ordered MgSn0.5Si0.5P2 (space group I-4, no. 82) by r2SCAN+rVV10 => degree of elongation of the equilibrium particle shape 1.01, equilibrium morphology flatness 1, weighted surface energy of the Wulff shape 1.00 J/m^2, formation energy of a 5 nm nanoparticle -0.276 eV atom⁻¹, degree of sphericity of the equilibrium crystal habit 0.94
Bi4As3Se (space group Pm, no. 6), (10-1) surface by r2SCAN+rVV10 => surface energy per unit area 0.41 J/m^2
PaAu2 (space group P6/mmm, no. 191), (0001) surface by r2SCAN+rVV10 => E_vac − EF 4.23 eV
Hf2NbAl (space group Cmcm, no. 63) by DFT-r2SCAN => V/N 19.2 A^3/atom
Ba2V2O5 (space group P4/mmm, no. 123) by DFT-r2SCAN => V/N 13.9 A^3/atom
chalcopyrite BeSiAs2 by DFT-r2SCAN => theoretical band gap 1.33 eV
CePt2In6Sn (space group I4/mmm, no. 139) by r2SCAN+rVV10 => shear modulus of elasticity 39 GPa, E 102 GPa
BaSnSb2 (space group P4/nmm) by DFT-r2SCAN => E_form -0.46 eV atom⁻¹
Mo2O5 (space group I-4, no. 82) by DFT-r2SCAN (remark: the magnetic order is undecided) => magnetic moment 0.03 μB per atom
Nb6AuIn (space group Pm-3) by DFT-r2SCAN => E_form -0.08 eV atom⁻¹
orthorhombic BiSbSe3 by r2SCAN+rVV10 => theoretical density 6.66 g/cm3, ΔE vs. competing phases 10 meV atom⁻¹, atomization energy per atom 3.04 eV atom⁻¹
Pt4AlGe3 (space group Cm) by DFT-r2SCAN => mean E_vac for a set of vacancies 0.45 eV